DFT results

r²SCAN with spin–orbit coupling gives orthorhombic As2Zr [Pnma] (r2SCAN structure, axes b < a < c) a ballistic conductance per area (across the (111) plane) of 0.106 ×10¹⁵ S/m².
r²SCAN+rVV10 on r²SCAN geometries predicts that the recoil ejection of H from the surface of clean Ru(0001) surface after addition of 1.3 H/nm² (kick along the outward normal to the H atom, which has 3 H-Ru bonds to the surface and is outermost, 0.76 nm² cell at 0 K) (remark: the same calculation in r2SCAN missed its lab check on differences between elements' cohesive energies) has a frozen-atom removal energy (to take neutral H far away with every atom frozen) of 3.03 eV.
rev-vdW-DF2 gives the reaction chd* → cyclo[CH2CHCHCHCHCH]* + H* on Mo(321) (chd: 1,3-cyclohexadiene) (remark: this method missed its lab check) an activation barrier from the adsorbed reactant of 0.49 eV and an energy of the transition state relative to the gas-phase reactant of -2.47 eV.
ωB97M-V//ωB97X-D3(BJ) gives the gas-phase dissociation MeNHNH2 → CH3NNH2 + H (parent molecule: methylhydrazine) (remark: not checked against measurements) a bond dissociation energy at 0 K of 3.29 eV.
r²SCAN on r²SCAN+rVV10 geometries gives a surface Ir atom (bonded to 9 Ir, and to O of the adsorbate; 0.1 Å above the adsorbate-free surface's top heavy atom; one of 6 alike) beside reacted O3 (split into O2 (on Ir) and O (on Ir)) on bare (111)-oriented iridium surface (coverage 0.98 per nm²) (remark: other products may be lower) a Bader charge of Ir (ground state) of 0.19 e, a Bader charge of Ir (with the core hole, counting its charge) of 0.03 e and a range of the initial-state Ir 4f7/2 shifts over the like atoms (highest less lowest) of 0.24 eV.
HSE06 hybrid DFT gives interstitial H in amorphous In2O3 (180-atom sample no. 3) (remark: a learned potential made the glass; not checked against measurements; the RPA puts such levels lower in energy) a transition level below conduction band (+1/-1, between each charge's most stable site, counting only the hydride at -1) of -1.52 eV and a transition level below conduction band (+1/-1, between each charge's most stable site) of -0.69 eV.
r²SCAN+rVV10 predicts that the reaction O-Si(OEt)3* + H2O → O-Si(OH)(OEt)2* + EtOH (co-reactant's ligand exchange; following O-H* + Si(OEt)4 → O-Si(OEt)3* + EtOH; the grafted Si is bonded to one O of the surface) on amorphous InGaZnO4 with 6.9 OH/nm² (1.16 nm² cell) (remark: one patch of a glass that a learned potential made) has a length of the new Si-O bond in the product of 1.63 Å and a length of the new H-O bond in the product of 0.97 Å.
RPBE//rev-vdW-DF2 predicts that the reaction RhH(PF3)4(g) + Al(N(CH3)2)3(g) → RhAl(s) + 4 PF3(g) + 3 CH3NCH2(g) + 2 H2(g) (remark: this method missed its lab check, putting depositions too far uphill) has an electronic reaction energy of 2.92 eV, a reaction free energy with each gas at 1 bar (200 °C) of -2.91 eV, a reaction free energy with each gas at 1 bar (300 °C) of -3.96 eV and a reaction free energy with each gas at 1 bar (400 °C) of -5.00 eV.
r²SCAN + defect scattering theory gives a substitutional Pt impurity (PtAu) in cubic Au [Fm-3m] (remark: spin-orbit coupling would change it) a residual resistivity in the dilute limit of 0.661 μΩ cm per at.%.
r²SCAN+rVV10 predicts that the ligand transfer F* + Ga(NMe2)3 → NMe2* + GaF(NMe2)2, which hands NMe2 to a top Hf atom (originally bonded to 5 F and 1 O) on amorphous HfO2 with 6.7 F per nm² (1.19 nm² cell) (remark: this method missed its lab check on barriers; a higher saddle may lie on the way; a lower path may exist; one patch of a glass that a learned potential made; the product has a lower form; the surface is metastable, as it has a lower form) has an overall barrier (largest rise from any state to a later one, desorption included) of 2.86 eV.
ωB97X-D3(BJ) gives the gas-phase ligand-exchange reaction MoO2F2 + SiH2Cl2 → MoH(O)2F + SiHCl2F a Mo-F distance (reacting bond in the first reactant) of 1.84 Å, a Mo-F Mayer bond order (reacting bond in the first reactant) of 0.82, a Hirshfeld charge on the Mo in the first reactant of 1.10 e, a Si-H distance (reacting bond in the second reactant) of 1.47 Å, a Si-H Mayer bond order (reacting bond in the second reactant) of 0.94 and a Hirshfeld charge on the Si in the second reactant of 0.35 e.
HSE06 hybrid DFT gives interstitial Ni (Ni_i) in alpha-Al2O3 [R-3c] (in its lowest form at each charge) (remark: not checked against measurements) a transition level above valence band (+2/+1) of 4.48 eV, a pressure coefficient of the transition level's height above the valence band (+2/+1) of -5 meV/GPa and a pressure coefficient of the transition level's depth below the conduction band (+2/+1) of 57 meV/GPa.
HSE06 (relaxed in HSE06) predicts that a-In-Ga-Zn-O (In:Ga:Zn = 4:2:3) containing an H_i defect (168-atom sample no. 2) (remark: a learned potential made the glass; not checked against measurements; the RPA puts such levels lower in energy) has a transition level below conduction band (+1/-1, between each charge's most stable site, counting only the hydride at -1) of -0.91 eV and a transition level below conduction band (+1/-1, between each charge's most stable site) of -0.82 eV.
DFT (PBEsol) predicts that the asymmetric 104° (2 -3 5)/(-1 0 -1) GB in MnP-type NiSi with interstitial C (site ranked 133 of 147 from the most stable by a learned potential, 0.79 solute atoms per nm²) (remark: not checked against measurements; may depend on the cell's size) has a segregation energy from its most stable site in bulk NiSi (negative if bound) of 0.32 eV.
optB88-vdW//rev-vdW-DF2 gives a C5H5 overlayer on Si-terminated TaSi2(10-12) (2.04 nm² cell) (remark: not checked against measurements; the surface itself rearranges) a mean formation energy per adsorbate (5.4 per nm², against CH4(g) and H2(g)) of 5.89 eV.
LAK on r²SCAN geometries gives an O atom (bonded to 2 Ga and 1 Zn; 2.69 Å from the defect) at an O vacancy (charge +2; the missing O was bonded to 1 In and 2 Ga; nearest metals Ga at 1.7 Å, Ga at 2.1 Å, In at 2.8 Å, Zn at 3.0 Å and Ga at 3.4 Å) in amorphous In-Ga-Zn-O (In:Ga:Zn = 1:4:1) (remark: such values missed their lab check; a learned potential made the glass) a quadrupole coupling C_Q of ¹⁷O of 4.60 MHz.
r²SCAN+rVV10 predicts that Y-doped wurtzite AlN with Y on 16.7% of cation sites ((0001) film at +2% biaxial strain, one quasi-random Al40Y8N48 cell, uniform polarization reversal through the layered hexagonal structure) has a spontaneous polarization (half the charge switched along c) of 109.7 μC/cm², a mean travel of the anions relative to the cations of 1.054 Å and an effective charge of an anion over its travel of -3.04 e.
DFT-LDA predicts that anatase TiO2 with 1 Sn for Ti in 8 formula units (stress-free, space group P-42m, the ideal anatase cell's axes a ≤ b, single domain at 0 K and fixed strain) (remark: the same calculation in r2SCAN+rVV10 missed its lab check) has a permittivity between fields of ±1 MV/cm (along b) of 48.9, a polarization induced by 1 MV/cm (along b) of 4.24 μC/cm² and an energy density stored at 1 MV/cm (along b) of 2.10 J/cm³.
transition-state theory on optB88-vdW//r²SCAN+rVV10 gives the reaction Hf(NMe2)4 → C8H23HfN4* + H* (by C-H scission; Hf(NMe2)4 = tetrakis(dimethylamido)hafnium) at a full inhibitor layer of iodoethane (bound by EtI → C2H5* + I*; 2.7 per nm²) on bare Cu(111) (1.48 nm² cell, gas at 10 Pa) (remark: not checked against measurements; a product has no bond to the surface, and might desorb; assumes that the H is carried off; the inhibitors move aside, over an unknown barrier; with estimated vibrations) a log10 of the net rate per site in s⁻¹, ignoring competing reactions (150 °C) of -6.5, a log10 of the net rate per site in s⁻¹, ignoring competing reactions (250 °C) of -6.3 and a log10 of the net rate per site in s⁻¹, ignoring competing reactions (350 °C) of -6.1.
optB88-vdW//rev-vdW-DF2 gives CH2CHCH2(a) → CH2CHCH(a) + H(a) on IrAl(110)-Al/Ir (remark: not checked against measurements) a reaction energy (each species adsorbed separately) of 0.27 eV.
r²SCAN-D4//ωB97X-D3(BJ) predicts that the reaction Ta(CH3)3Cl2(g) + Si2H6(g) → Ta(SiH3)(CH3)3Cl(g) + SiH3Cl(g) (remark: not checked against measurements) has an activation enthalpy at 298 K (from separated reactants, singlet path) of 177.1 kJ/mol.
PBE0-D3(BJ)//ωB97X-D3(BJ) predicts that the gas-phase ion-pair formation e⁻ + Ru(CO)2(N2) → Ru(CO)(N2)⁻ + CO⁺ + e⁻ (remark: not checked against measurements) has a thermochemical threshold energy at 0 K of 14.54 eV.
ωB97M-V//ωB97X-D3(BJ) gives the gas-phase EI fragmentation NiFCl + e⁻ → [NiCl]⁺ + F + 2e⁻ (remark: not checked against measurements) a thermochemical threshold energy at 0 K of 13.83 eV.
r²SCAN-D4//ωB97X-D3(BJ) gives the loss of Cl⁻ from FeCl(CO) on gas-phase electron attachment to leave neutral Fe(CO) (remark: not checked against measurements; a ground state's spin is unsure) a thermochemical threshold energy at 0 K of 1.29 eV.